First-principles data

crystal & case & functional & remark & result \\
\hline
V_O + NH complex near the a-Al$_2$O$_3$/a-In$_3$GaZn$_2$O$_8$ interface & in the amorphous Al$_2$O$_3$, 0.4 Å away from interface 1 & HISS & one site in one model; a lower structure may be missing; not checked against measurements & ΔE of passivation exchanging atoms with molecular N$_2$ and H$_2$ (negative means exothermic), E$_F$ = midgap of amorphous In$_3$GaZn$_2$O$_8$ 2.84 eV; passivation energy, NH$_3$ in and H$_2$ out, exothermic < 0, Fermi level at amorphous In$_3$GaZn$_2$O$_8$ mid-gap 4.06 eV \\
an O vacancy with added NH near the interface of amorphous SiO2 on amorphous InGaZnO4 & 5.6 Å into the amorphous SiO2 from interface 1 & HISS & one site in one model; not checked against measurements & ΔE of passivation exchanging atoms with molecular N$_2$ and H$_2$ (negative means exothermic), E$_F$ = midgap of amorphous InGaZnO$_4$ 1.29 eV; passivation energy, NH$_3$ in and H$_2$ out, exothermic < 0, Fermi level at amorphous InGaZnO$_4$ mid-gap 2.51 eV \\
V_O + NH complex near the a-HfO$_2$/a-In$_2$O$_3$ interface & in the amorphous In$_2$O$_3$, 0.6 Å away from interface 1 & r2SCAN meta-GGA & one site in one model; a lower structure may be missing; the passivant doesn't stay bonded at the defect; includes a wider rearrangement of the stack; not checked against measurements & ΔE of passivation exchanging atoms with molecular N$_2$ and H$_2$ (negative means exothermic), E$_F$ = midgap of amorphous In$_2$O$_3$ 0.80 eV; passivation energy, NH$_3$ in and H$_2$ out, exothermic < 0, Fermi level at amorphous In$_2$O$_3$ mid-gap 1.79 eV \\
regular Si-Si bond with added NH near the interface of nitrided SiO2 on Si(001) & 1.2 Å from interface 1 on the Si side & r2SCAN meta-GGA & one site in one model; a lower structure may be missing; not checked against measurements & passivation reaction energy (negative if exothermic) exchanging atoms with N2 molecules and H2 molecules (Fermi level at mid-gap of Si) -1.61 eV; passivation reaction energy (negative if exothermic) from NH3, releasing H2 (Fermi level at mid-gap of Si) -0.62 eV \\